Calculations on the gas-phase dissociative electron attachment e⁻ + CoCp(CO)(NCMe) → Co(CO)(NCMe)⁻ (rearranged) + Cp (NCMe: acetonitrile) with PBE0-D3(BJ)//ωB97X-D3(BJ) (remark: not checked against measurements; the double hybrid and the other functionals disagree; a ground state's spin is unsure) yield a thermochemical threshold energy at 0 K of 2.02 eV.
Calculations on the gas-phase dissociative ionization e⁻ + YCl3(py) → YCl2(py) + Cl⁺ + 2 e⁻ (py: pyridine) with r2SCAN-D4//ωB97X-D3(BJ) (remark: not checked against measurements) yield a thermochemical threshold energy at 0 K of 18.18 eV.
Calculations on the gas-phase dissociative electron attachment e⁻ + Ti(CH2tBu)Cl3 → Ti(CH2tBu)Cl2⁻ (rearranged) + Cl with ωB97M-V//ωB97X-D3(BJ) (remark: not checked against measurements) yield a thermochemical threshold energy at 0 K of 2.38 eV.
With CCSD(T)//ωB97X-D3(BJ), we obtain for the gas-phase dissociative electron attachment e⁻ + GeMe2(CF3) → GeMe2⁻ + CF3 (remark: not checked against measurements) a thermochemical threshold energy at 0 K of 1.61 eV.
With ωB97M-V//ωB97X-D3(BJ), we obtain for the gas-phase dissociative ionization e⁻ + CrO2(NEtMe)2 → CrO2(NEtMe)⁺ (rearranged) + NEtMe + 2 e⁻ (remark: not checked against measurements; the double hybrid and the other functionals disagree; a ground state's spin is unsure; spin-contaminated) a thermochemical threshold energy at 0 K of 10.71 eV.
With ωB97M-V//ωB97X-D3(BJ), we obtain for the gas-phase dissociative electron attachment e⁻ + MoCl5(NiPr2) → MoCl4(NiPr2) + Cl⁻ (remark: not checked against measurements; spin-contaminated) a thermochemical threshold energy at 0 K of -2.69 eV.
With CCSD(T)//ωB97X-D3(BJ), we obtain for the gas-phase dissociative ionization e⁻ + Pt(CO)2(NCMe) → Pt(CO)2⁺ + MeCN + 2 e⁻ (NCMe: acetonitrile) (remark: not checked against measurements) a thermochemical threshold energy at 0 K of 9.41 eV.
With ωB97M-V//ωB97X-D3(BJ), we obtain for the gas-phase dissociative ionization e⁻ + CoCp(CO)(NCMe) → CoCp(CO)⁺ + MeCN + 2 e⁻ (NCMe: acetonitrile) (remark: not checked against measurements; a ground state's spin is unsure) a thermochemical threshold energy at 0 K of 7.56 eV.
With CCSD(T)//ωB97X-D3(BJ), we obtain for the gas-phase dissociative ionization e⁻ + GeMe3(OMe) → GeMe3 + OCH3⁺ (rearranged) + 2 e⁻ (remark: not checked against measurements) a thermochemical threshold energy at 0 K of 11.28 eV.
Calculations on the gas-phase dissociative electron attachment e⁻ + Co(vtms)(CO)(NO) → Co(vtms)(CO) + NO⁻ (vtms: vinyltrimethylsilane) with PBE0-D3(BJ)//ωB97X-D3(BJ) (remark: not checked against measurements) yield a thermochemical threshold energy at 0 K of 1.76 eV.
Calculations on the gas-phase dissociative ionization e⁻ + ScCp2(SH) → ScCp2 + SH⁺ + 2 e⁻ with r2SCAN-D4//ωB97X-D3(BJ) (remark: not checked against measurements) yield a thermochemical threshold energy at 0 K of 14.21 eV.
Calculations on the gas-phase dissociative electron attachment e⁻ + RhCp(CO)(NCMe) → Rh(CO)(NCMe)⁻ (rearranged) + Cp (NCMe: acetonitrile) with B2GP-PLYP-D3(BJ)//ωB97X-D3(BJ) (remark: not checked against measurements) yield a thermochemical threshold energy at 0 K of 1.24 eV.
With CCSD(T)//ωB97X-D3(BJ), we obtain for the gas-phase ion-pair formation e⁻ + Nb(vinyl)Cl4 → NbCl4⁻ + C2H3⁺ + e⁻ (remark: not checked against measurements; a large triples correction) a thermochemical threshold energy at 0 K of 8.12 eV.
With ωB97M-V//ωB97X-D3(BJ), we obtain for the gas-phase dissociative electron attachment e⁻ + LaH(OEt)2 → LaH(OEt)⁻ + OEt (remark: not checked against measurements; a structure keeps a stray imaginary mode) a thermochemical threshold energy at 0 K of 4.14 eV.
Calculations on dissociative electron ionisation of an isolated PH2(NiPr2) molecule into PH(NiPr2)⁺, atomic hydrogen and 2 outgoing electrons with B2GP-PLYP-D3(BJ)//ωB97X-D3(BJ) (remark: not checked against measurements) yield a thermochemical threshold energy at 0 K of 9.26 eV.
Calculations on dissociative attachment of an electron to the isolated 1:1 pyridine adduct of Mo(CO)5 to give the Mo(CO)5⁻ anion and free pyridine (py: pyridine) with B2GP-PLYP-D3(BJ)//ωB97X-D3(BJ) (remark: not checked against measurements) yield a thermochemical threshold energy at 0 K of -0.36 eV.